Q: What does r2SCAN give for Ti₂CdO₅ in Cmcm, orthorhombic?
A: The formation energy is -2.74 eV per atom.

Task: estimate the PBEsol result for Mg₂BaSb₂ in P3̄m1, trigonal.
Answer: mean lattice thermal conductivity at 300 K 6.662 W/(m K), lattice thermal conductivity across the c axis at 300 K 6.792 W/(m K), lattice thermal conductivity along the c axis at 300 K 6.402 W/(m K) and mean lattice thermal conductivity at 300 K with a single isotope of each element 6.789 W/(m K)

Q: What does r²SCAN+rVV10 give for NbHf₃S₈ in P3̄m1, trigonal (remark: without LO-TO splitting)?
A: The highest zone-center phonon is 344 cm⁻¹.

Q: What does rMS-RPBEl give for CsTbS2 in P63/mmc?
A: The magnetic moment is 1.50 μB per atom.

Task: estimate the LDA result for GaZnAu₂La in I4̄m2, tetragonal (lattice parameters set to SrAu₂ZnGa values).
Answer: density of states within about 0.2 eV of the Fermi level 0.663 states/eV per atom

Task: estimate the HSE06 result for Al₂InN₃ in I4̄m2, tetragonal ((001) biaxial strain, ε = +1%).
Answer: calculated smallest direct gap 2.925 eV

Q: What does r2SCAN give for Al₃VZr₂ in R3̄m, rhombohedral ([0001] axis strained uniaxially by +2.4%) (remark: without LO-TO splitting)?
A: The highest zone-center phonon is 464 cm⁻¹.

Task: estimate the PET-OMAD-S (machine-learned potential) result for TiZr₂Mg₃N₆ in C2/m, monoclinic.
Answer: volume 10.8 Å³ per atom

Q: What does HISS give for Zn₃SnSe₃Te in P3m1, trigonal?
A: The calculated band gap is 1.13 eV.

Q: What does PBEsol give for Pt₇CoGe₂ in Cm, monoclinic?
A: The formation energy is -0.16 eV per atom.

Q: What does HSE06 give for Au2AgSn in P4/mmm (remark: doubtful: it includes the strain energy of another functional's geometry)?
A: The formation energy is -0.06 eV per atom.

Q: What does LMBJ give for ThCaRb₂Te₄ in P2/m, monoclinic?
A: The calculated smallest direct gap is 2.052 eV.